Relaxed structures from a DFT study of these cases:
- Sb in place of one Ti atom 1.0 Å below the Si-terminated C49-TiSi2(021) surface; axes a < c < b
- Sb in place of one Ti atom 1.3 Å below the Si-terminated C49-TiSi2(021) surface; axes a < c < b
- Sb in place of one Ti atom 4.2 Å below the Si-terminated C49-TiSi2(021) surface; axes a < c < b
- Sb in place of one Ti atom 4.5 Å below the Si-terminated C49-TiSi2(021) surface; axes a < c < b

They can include metastable forms, forms that only their symmetry keeps from distorting, and reference structures, such as a clean host or a free molecule. Many lattices were held, and may come from another functional. Learned potentials proposed many of the starting structures, and made any amorphous part.

A slab (1 Sb, 48 Si and 23 Ti atoms), relaxed in rev-vdW-DF2 with the first 24 atoms held:
72
Lattice="9.3262 0 0 -3.2944 8.7249 0 0 0 25.3" pbc="T T F"
Si 5.663 0.383 5.5
Si 7.674 3.291 5.5
Si 0.358 6.2 5.5
Si 3.088 2.163 5.871
Si 5.099 5.072 5.871
Si -2.217 7.98 5.871
Ti 8.273 0.728 6.526
Ti 0.958 3.636 6.526
Ti 2.968 6.545 6.526
Ti 5.544 2.615 6.798
Ti -1.771 5.523 6.798
Ti 0.239 8.431 6.798
Si 1.403 1.179 7.454
Si 3.414 4.087 7.454
Si 5.425 6.996 7.454
Si 6.144 0.051 7.824
Si 8.154 2.959 7.824
Si 0.839 5.868 7.824
Si 4.296 1.328 8.66
Si 6.307 4.237 8.66
Si -1.009 7.145 8.66
Si 9.037 0.2 9.031
Si 1.721 3.109 9.031
Si 3.732 6.017 9.031
Ti 6.915 1.673 9.695
Ti -0.403 4.577 9.704
Ti 1.605 7.482 9.695
Ti 2.177 0.646 10.015
Ti 4.186 3.551 10.015
Ti 6.189 6.467 10.01
Si 0.048 2.114 10.629
Si 2.06 5.025 10.629
Si 4.058 7.94 10.625
Si 4.789 0.988 10.998
Si 6.79 3.908 10.993
Si -0.53 6.809 10.993
Si 2.95 2.259 11.873
Si 4.96 5.165 11.871
Si -2.353 8.076 11.871
Si 7.673 1.154 12.202
Si 0.361 4.049 12.21
Si 2.358 6.955 12.202
Ti 5.561 2.609 12.859
Ti -1.792 5.537 12.856
Ti 0.25 8.418 12.86
Ti 4.828 7.408 13.111
Ti 0.805 1.58 13.162
Ti 2.827 4.506 13.162
Si 8.023 3.096 13.785
Si 0.664 5.943 13.785
Si 6.04 0.123 13.868
Si 3.489 1.887 14.192
Si 5.413 4.842 14.218
Si -1.891 7.767 14.218
Si 8.72 0.264 15.017
Si 1.667 3.146 15.01
Si 3.559 6.291 15.016
Si 6.365 2.122 15.383
Si 0.99 7.837 15.382
Si -1.056 5.028 15.475
Ti 2.201 0.645 16.049
Ti 4.196 3.53 16.049
Ti 6.116 6.517 16.018
Ti -0.477 2.549 16.221
Ti 1.468 5.363 16.221
Si 4.812 0.971 16.871
Si 6.734 3.896 17.029
Si -0.54 6.866 17.029
Si 9.152 0.121 17.306
Si 1.884 2.996 17.341
Si 3.844 5.937 17.305
Sb 3.424 8.379 18.337

A slab (1 Sb, 48 Si and 23 Ti atoms), relaxed in rev-vdW-DF2 with the first 24 atoms held:
72
Lattice="9.3262 0 0 -3.2944 8.7249 0 0 0 25.3" pbc="T T F"
Si 5.663 0.383 5.5
Si 7.674 3.291 5.5
Si 0.358 6.2 5.5
Si 3.088 2.163 5.871
Si 5.099 5.072 5.871
Si -2.217 7.98 5.871
Ti 8.273 0.728 6.526
Ti 0.958 3.636 6.526
Ti 2.968 6.545 6.526
Ti 5.544 2.615 6.798
Ti -1.771 5.523 6.798
Ti 0.239 8.431 6.798
Si 1.403 1.179 7.454
Si 3.414 4.087 7.454
Si 5.425 6.996 7.454
Si 6.144 0.051 7.824
Si 8.154 2.959 7.824
Si 0.839 5.868 7.824
Si 4.296 1.328 8.66
Si 6.307 4.237 8.66
Si -1.009 7.145 8.66
Si 9.037 0.2 9.031
Si 1.721 3.109 9.031
Si 3.732 6.017 9.031
Ti 6.916 1.673 9.694
Ti -0.406 4.574 9.707
Ti 1.603 7.485 9.696
Ti 2.18 0.647 10.01
Ti 4.185 3.556 10.016
Ti 6.188 6.462 10.01
Si 0.048 2.112 10.629
Si 2.053 5.025 10.63
Si 4.061 7.942 10.621
Si 4.794 1.001 10.999
Si 6.785 3.902 11.002
Si -0.536 6.801 10.99
Si 2.943 2.271 11.859
Si 4.959 5.161 11.879
Si -2.358 8.078 11.857
Si 7.675 1.159 12.203
Si 0.345 4.041 12.223
Si 2.354 6.956 12.196
Ti 0.239 8.43 12.823
Ti 5.562 2.601 12.893
Ti -1.802 5.528 12.87
Ti 4.836 7.413 13.108
Ti 0.801 1.584 13.155
Ti 2.823 4.513 13.16
Si 6.054 0.125 13.836
Si 8.007 3.08 13.829
Si 0.654 5.94 13.777
Si 3.461 1.919 14.177
Si 5.396 4.859 14.242
Si -1.896 7.761 14.191
Si 8.774 0.258 15.029
Si 1.634 3.192 15.001
Si 3.545 6.328 15.018
Si 0.95 7.888 15.269
Si 6.348 2.053 15.493
Si -1.058 5.022 15.539
Ti 2.155 0.687 15.953
Ti 4.159 3.547 16.061
Ti 6.104 6.545 16.054
Ti 1.468 5.448 16.207
Ti -0.495 2.522 16.302
Si 4.669 0.908 16.863
Si -0.578 7.017 16.941
Si 6.686 3.911 17.041
Si 8.995 0.117 17.326
Si 1.858 3.034 17.325
Si 3.866 6.046 17.323
Sb 1.81 7.463 18.464

A slab (1 Sb, 48 Si and 23 Ti atoms), relaxed in rev-vdW-DF2 with the first 24 atoms held:
72
Lattice="9.3262 0 0 -3.2944 8.7249 0 0 0 25.3" pbc="T T F"
Si 5.663 0.383 5.5
Si 7.674 3.291 5.5
Si 0.358 6.2 5.5
Si 3.088 2.163 5.871
Si 5.099 5.072 5.871
Si -2.217 7.98 5.871
Ti 8.273 0.728 6.526
Ti 0.958 3.636 6.526
Ti 2.968 6.545 6.526
Ti 5.544 2.615 6.798
Ti -1.771 5.523 6.798
Ti 0.239 8.431 6.798
Si 1.403 1.179 7.454
Si 3.414 4.087 7.454
Si 5.425 6.996 7.454
Si 6.144 0.051 7.824
Si 8.154 2.959 7.824
Si 0.839 5.868 7.824
Si 4.296 1.328 8.66
Si 6.307 4.237 8.66
Si -1.009 7.145 8.66
Si 9.037 0.2 9.031
Si 1.721 3.109 9.031
Si 3.732 6.017 9.031
Ti 6.912 1.666 9.699
Ti -0.405 4.578 9.694
Ti 1.61 7.487 9.699
Ti 2.171 0.642 10.001
Ti 4.188 3.558 10.001
Ti 6.197 6.462 10.025
Si 0.049 2.11 10.627
Si 2.065 5.026 10.627
Si 4.079 7.926 10.638
Si 4.777 0.996 10.989
Si 6.781 3.899 10.982
Si -0.526 6.821 10.982
Si 2.936 2.268 11.837
Si 4.99 5.138 11.939
Si -2.317 8.059 11.939
Si 7.676 1.141 12.219
Si 0.349 4.057 12.2
Si 2.37 6.957 12.219
Ti 5.537 2.621 12.841
Ti -1.773 5.524 12.822
Ti 0.23 8.436 12.841
Ti 0.801 1.606 13.127
Ti 2.801 4.499 13.127
Ti 4.845 7.396 13.173
Si 6.015 0.14 13.794
Si 7.996 3.064 13.777
Si 0.684 5.979 13.777
Si 3.455 1.91 14.157
Si 5.627 4.837 14.371
Si -1.811 7.569 14.371
Si 9.012 0.232 15.046
Si 1.595 3.195 14.978
Si 3.693 6.028 15.046
Si 6.278 2.052 15.408
Si -1.116 5.069 15.38
Si 1.024 7.944 15.408
Ti 2.175 0.738 15.97
Ti 4.099 3.521 15.97
Ti -0.581 2.592 16.221
Ti 1.39 5.444 16.221
Ti 3.533 8.303 16.261
Si 6.578 3.948 16.93
Si -0.644 6.993 16.929
Si 4.717 1.037 17.006
Si 1.783 3.066 17.312
Si -0.1 0.349 17.415
Si 3.659 5.787 17.415
Sb 6.079 6.542 18.191

A slab (1 Sb, 48 Si and 23 Ti atoms), relaxed in rev-vdW-DF2 with the first 24 atoms held:
72
Lattice="9.3262 0 0 -3.2944 8.7249 0 0 0 25.3" pbc="T T F"
Si 5.663 0.383 5.5
Si 7.674 3.291 5.5
Si 0.358 6.2 5.5
Si 3.088 2.163 5.871
Si 5.099 5.072 5.871
Si -2.217 7.98 5.871
Ti 8.273 0.728 6.526
Ti 0.958 3.636 6.526
Ti 2.968 6.545 6.526
Ti 5.544 2.615 6.798
Ti -1.771 5.523 6.798
Ti 0.239 8.431 6.798
Si 1.403 1.179 7.454
Si 3.414 4.087 7.454
Si 5.425 6.996 7.454
Si 6.144 0.051 7.824
Si 8.154 2.959 7.824
Si 0.839 5.868 7.824
Si 4.296 1.328 8.66
Si 6.307 4.237 8.66
Si -1.009 7.145 8.66
Si 9.037 0.2 9.031
Si 1.721 3.109 9.031
Si 3.732 6.017 9.031
Ti 6.916 1.662 9.697
Ti -0.41 4.582 9.705
Ti 1.615 7.484 9.697
Ti 2.183 0.643 10.017
Ti 4.191 3.548 10.017
Ti 6.196 6.462 10.01
Si 0.065 2.121 10.632
Si 2.06 5.006 10.632
Si 4.08 7.925 10.598
Si 4.767 1.003 10.989
Si 6.777 3.904 10.993
Si -0.532 6.823 10.993
Si 2.952 2.258 11.885
Si 4.989 5.177 11.936
Si -2.356 8.046 11.936
Si 7.652 1.283 12.187
Si 0.337 4.066 12.243
Si 2.227 6.93 12.187
Ti 5.542 2.619 12.872
Ti -1.756 5.512 12.884
Ti 0.234 8.431 12.872
Ti 0.825 1.605 13.168
Ti 2.811 4.478 13.169
Sb 4.622 7.547 13.48
Si 5.786 0.297 13.923
Si 8.01 3.066 13.882
Si 0.687 5.965 13.882
Si 3.468 1.9 14.251
Si 5.591 4.696 14.344
Si -1.693 7.652 14.343
Si 1.637 3.166 15.076
Si 9.148 0.329 15.22
Si 3.651 5.865 15.223
Si -1.03 5.01 15.532
Si 6.33 2.115 15.572
Si 0.983 7.872 15.572
Ti 2.202 0.701 16.141
Ti 4.143 3.508 16.142
Ti 6.171 6.48 16.14
Ti -0.527 2.558 16.346
Ti 1.442 5.405 16.346
Ti 3.531 8.304 16.261
Si 4.75 1.014 17.095
Si 6.71 4.002 17.125
Si -0.649 6.849 17.125
Si 1.833 3.03 17.41
Si 9.173 0.131 17.511
Si 3.843 5.914 17.513

A slab (1 Sb, 48 Si and 23 Ti atoms), relaxed in rev-vdW-DF2 with the first 24 atoms held:
72
Lattice="9.3262 0 0 -3.2944 8.7249 0 0 0 25.3" pbc="T T F"
Si 5.663 0.383 5.5
Si 7.674 3.291 5.5
Si 0.358 6.2 5.5
Si 3.088 2.163 5.871
Si 5.099 5.072 5.871
Si -2.217 7.98 5.871
Ti 8.273 0.728 6.526
Ti 0.958 3.636 6.526
Ti 2.968 6.545 6.526
Ti 5.544 2.615 6.798
Ti -1.771 5.523 6.798
Ti 0.239 8.431 6.798
Si 1.403 1.179 7.454
Si 3.414 4.087 7.454
Si 5.425 6.996 7.454
Si 6.144 0.051 7.824
Si 8.154 2.959 7.824
Si 0.839 5.868 7.824
Si 4.296 1.328 8.66
Si 6.307 4.237 8.66
Si -1.009 7.145 8.66
Si 9.037 0.2 9.031
Si 1.721 3.109 9.031
Si 3.732 6.017 9.031
Ti 6.887 1.685 9.687
Ti -0.428 4.595 9.687
Ti 1.606 7.487 9.682
Ti 2.174 0.646 9.991
Ti 4.17 3.564 9.996
Ti 6.182 6.473 9.996
Si 0.046 2.117 10.597
Si 2.047 5.037 10.613
Si 4.054 7.939 10.613
Si 6.752 3.929 10.974
Si 4.736 0.903 11.058
Si -0.456 6.884 11.058
Si 4.908 5.204 11.837
Si 2.949 2.221 11.868
Si -2.32 8.091 11.867
Si 7.692 1.179 12.159
Si 0.33 4.021 12.158
Si 2.241 7.048 12.229
Ti 5.514 2.637 12.829
Ti -1.803 5.544 12.829
Ti 2.788 4.525 13.122
Ti 4.794 7.427 13.122
Ti 0.784 1.608 13.155
Si 6.075 0.26 13.719
Si 0.619 5.858 13.719
Si 7.981 3.079 13.799
Si 3.391 1.914 14.167
Si 5.443 4.834 14.177
Si -1.876 7.785 14.167
Si 8.888 0.278 15.015
Si 1.596 3.22 15.015
Si 3.587 6.117 15.016
Sb 0.858 8.003 15.258
Si 6.266 2.14 15.438
Si -1.072 5.015 15.437
Ti 4.11 3.651 15.996
Ti 6.079 6.5 15.995
Ti 2.036 0.741 16.088
Ti -0.572 2.545 16.267
Ti 1.417 5.457 16.293
Ti 3.438 8.38 16.293
Si 6.657 3.995 17.011
Si 4.657 1.385 17.148
Si -0.933 6.786 17.148
Si 9.082 0.136 17.342
Si 1.797 3.088 17.342
Si 3.844 5.94 17.334
Si 1.049 7.872 18.064

A slab (1 Sb, 48 Si and 23 Ti atoms), relaxed in rev-vdW-DF2 with the first 24 atoms held:
72
Lattice="9.3262 0 0 -3.2944 8.7249 0 0 0 25.3" pbc="T T F"
Si 5.663 0.383 5.5
Si 7.674 3.291 5.5
Si 0.358 6.2 5.5
Si 3.088 2.163 5.871
Si 5.099 5.072 5.871
Si -2.217 7.98 5.871
Ti 8.273 0.728 6.526
Ti 0.958 3.636 6.526
Ti 2.968 6.545 6.526
Ti 5.544 2.615 6.798
Ti -1.771 5.523 6.798
Ti 0.239 8.431 6.798
Si 1.403 1.179 7.454
Si 3.414 4.087 7.454
Si 5.425 6.996 7.454
Si 6.144 0.051 7.824
Si 8.154 2.959 7.824
Si 0.839 5.868 7.824
Si 4.296 1.328 8.66
Si 6.307 4.237 8.66
Si -1.009 7.145 8.66
Si 9.037 0.2 9.031
Si 1.721 3.109 9.031
Si 3.732 6.017 9.031
Ti 6.891 1.685 9.689
Ti -0.426 4.591 9.689
Ti 1.602 7.489 9.694
Ti 2.161 0.655 9.987
Ti 4.177 3.565 9.994
Ti 6.183 6.466 9.995
Si 0.037 2.124 10.611
Si 2.042 5.018 10.614
Si 4.069 7.95 10.614
Si 4.734 0.954 11.03
Si 6.767 3.918 10.988
Si -0.504 6.868 11.03
Si 2.927 2.267 11.857
Si 4.937 5.183 11.86
Si -2.37 8.094 11.858
Si 7.657 1.174 12.187
Si 0.322 4.056 12.187
Si 2.378 6.952 12.167
Ti 5.534 2.65 12.863
Ti -1.808 5.519 12.864
Ti 2.798 4.533 13.125
Ti 4.789 7.414 13.125
Ti 0.749 1.631 13.165
Sb 0.353 8.353 13.602
Si 7.978 3.081 13.842
Si 6.187 0.255 13.916
Si 0.663 5.755 13.917
Si 3.378 2.143 14.222
Si 5.418 4.851 14.229
Si -2.095 7.715 14.222
Si 8.805 0.338 15.036
Si 1.509 3.276 15.037
Si 3.536 6.151 15.026
Si 6.217 2.158 15.519
Si -1.107 5.054 15.519
Ti 2.045 0.735 16.008
Ti 4.073 3.685 16.08
Ti 6.033 6.52 16.08
Ti -0.597 2.561 16.33
Ti 1.405 5.453 16.4
Si 0.864 7.999 16.356
Ti 3.437 8.392 16.4
Si 6.629 4.013 17.074
Si 9.13 0.158 17.348
Si 4.71 1.38 17.267
Si 1.792 3.034 17.348
Si -0.913 6.739 17.268
Si 3.793 5.974 17.356
